- germanium vacancy (V_Ge) near the interface of SiO2 with (001)-oriented Si0.5Ge0.5 biaxially strained to match silicon, Si0.5Ge0.5 side of interface 2, d = 3.3 Å, NN = 2 Ge + 2 Si: DFT-HSE06 (remark: one site in one model; its rebonding leaves an atom further out short of a bond) total spin magnetisation in charge state -2 0.00 μB, shortest Ge-Ge distance across the vacancy in charge state -2 2.52 Å
- H interstitial near the Ge(001) interface with GeO2, 5.0 Å from interface 1 in a-GeO2, bonded to 1 O for q = +1 and to 1 O for q = -1: DFT-HSE06 (remark: one site in one model; the H stays a proton, with its electrons on the stack's own atoms) total spin magnetisation in charge state 0 1 μB, distance from the H atom to its nearest bonded neighbor, O, in the 0 charge state 0.965 Å, IAO atomic charge of H for the defect in charge state 0 0.41 e, largest local magnetic moment by Hirshfeld analysis, on Ge, charge state 0 0.54 μB
- near-interface N_O in an a-Al2O3/a-InGa3Zn2O8 stack, a-Al2O3 side, 5.2 Å from interface 1, site with 4 Al nearest neighbors: DFT-HSE06 (remark: one site in one model) total spin magnetisation in charge state -1 0.00 μB, distance from the N atom to its nearest bonded neighbor, Al, in the -1 charge state 1.843 Å, IAO atomic charge of N for the defect in charge state -1 -1.11 e
- Si-site B complexed with H in the vicinity of the Si(001)–Si4O5N2 interface, 1.1 Å on the silicon side of interface no. 1: DFT-HSE06 (remark: one site in one model) total spin magnetisation in charge state +1 1 μB, largest local magnetic moment by Hirshfeld analysis, on Si, charge state +1 0.52 μB
- Si DB (3 N back-bonds) with B on the Si site, Si3N4 on polar GaN, near-interface, 1.0 Å into amorphous Si3N4 from interface 2 (N face, (000-1), of GaN): DFT-HSE06 (remark: one site in one model) total spin magnetisation in charge state 0 0.00 μB, distance from the B atom to its nearest bonded neighbor, N, in the 0 charge state 1.484 Å, IAO atomic charge of B for the defect in charge state 0 0.45 e
- Ga_Si near the Si3N4/Al0.25Ga0.75N polar-face interfaces, 5.6 Å inside a-Si3N4, from interface 1, the metal face (0001) of Al0.25Ga0.75N against Si3N4, at a 4-fold N-coordinated site: DFT-HSE06 (remark: one site in one model) total spin magnetisation in charge state 0 1 μB, distance from the Ga atom to its nearest bonded neighbor, N, in the 0 charge state 1.800 Å, IAO atomic charge of Ga for the defect in charge state 0 0.94 e, largest local magnetic moment by Hirshfeld analysis, on N, charge state 0 0.67 μB
- complex of bromine with a Si dangling bond (back-bonded to 2 Si + 1 O) in the near-interface region of HfO2 on Si(001), distance from interface 1 0.5 Å, within Si, upper (001) face adjoining HfO2: DFT-HSE06 (remark: one site in one model; the passivant also bonds to other atoms) total spin magnetisation in charge state 0 0.00 μB, distance from the Br atom to its nearest bonded neighbor, Si, in the 0 charge state 2.259 Å, IAO atomic charge of Br for the defect in charge state 0 -0.17 e
- oxygen vacancy near the a-HfO2/a-In2O3 interface, a-In2O3 side, 3.7 Å from interface 1, site with 3 In nearest neighbors: DFT-HSE06 (remark: one site in one model) total spin magnetisation in charge state +2 0.00 μB, shortest In-In distance across the vacancy in charge state +2 4.17 Å
- near-interface Zn_Al in an a-Al2O3/a-InGaZn4O7 stack, a-Al2O3 side, 5.1 Å from interface 2, site with 5 O nearest neighbors: DFT-HSE06 (remark: one site in one model) total spin magnetisation in charge state -1 0.00 μB, distance from the Zn atom to its nearest bonded neighbor, O, in the -1 charge state 1.952 Å, IAO atomic charge of Zn for the defect in charge state -1 1.56 e
- Lu_Mo defect in a free-standing 2H-MoS2 monolayer: DFT-HSE06 (remark: may be a broken-symmetry spin state; such sites, shapes and spins missed their lab check) net spin magnetic moment (q = 0) 1 μB, net spin magnetic moment (q = -1) 0.0 μB
- As vacancy–F complex in the interface region of Al2O3 on the In-terminated (001) surface of InAs, 2.0 Å from interface 1 into the InAs, whose upper (001) face is cation-terminated and abuts Al2O3: DFT-HSE06 (remark: one site in one model; its depth differs with its charge) total spin magnetisation in charge state +2 0.00 μB, distance from the F atom to its nearest bonded neighbor, In, in the +2 charge state 2.205 Å, IAO atomic charge of F for the defect in charge state +2 -0.56 e
- V_O–2H complex near the a-SiO2/β-Ga2O3(-201) interface, depth 1.0 Å in β-Ga2O3 (from interface 1): DFT-HSE06 (remark: one site in one model; its depth differs with its charge) total spin magnetisation in charge state +2 0.00 μB
- a Ga vacancy near the interface of pseudomorphic Al0.5Ga0.5N on GaN(0001), 4.2 Å into the GaN from interface 2, the N face, (000-1), of GaN against Al0.5Ga0.5N, at a site bonded to 4 N: DFT-HSE06 (remark: one site in one model; the defect moves or rebonds away from this site) total spin magnetisation in charge state +2 1 μB, shortest N-N distance across the vacancy in charge state +2 1.43 Å, largest local magnetic moment by Hirshfeld analysis, on N, charge state +2 0.42 μB
- oxygen vacancy with F added, close to the interface between SiO2 and Si(001) (model 3), 1.8 Å from interface 1 on the amorphous SiO2 side: DFT-HSE06 (remark: one site in one model; its depth differs with its charge) total spin magnetisation in charge state -1 0.00 μB, distance from the F atom to its nearest bonded neighbor, Si, in the -1 charge state 1.588 Å, IAO atomic charge of F for the defect in charge state -1 -0.55 e
- O interstitial defect in the vicinity of the orthorhombic Hf0.5Zr0.5O2(100)/a-SiO2 interface, 0.4 Å into the orthorhombic Hf0.5Zr0.5O2 from interface 1, bonded to 1 Hf + 2 O at charge +2, bonded to 1 Hf + 1 Si + 1 Zr at charge -2: DFT-HSE06 (remark: one site in one model; the defect moves or rebonds away from this site) total spin magnetisation in charge state -1 1 μB, distance from the O atom to its nearest bonded neighbor, Si, in the -1 charge state 1.631 Å, IAO atomic charge of O for the defect in charge state -1 -0.82 e, largest local magnetic moment by Hirshfeld analysis, on O, charge state -1 0.78 μB
- Ga on Si's site near the interface of amorphous SiO2 on amorphous InGaZnO4 (model 2), a-SiO2 side, 2.8 Å from interface 1, site with 4 O nearest neighbors: DFT-HSE06 (remark: one site in one model) total spin magnetisation in charge state +1 0.00 μB, distance from the Ga atom to its nearest bonded neighbor, O, in the +1 charge state 1.748 Å, IAO atomic charge of Ga for the defect in charge state +1 1.26 e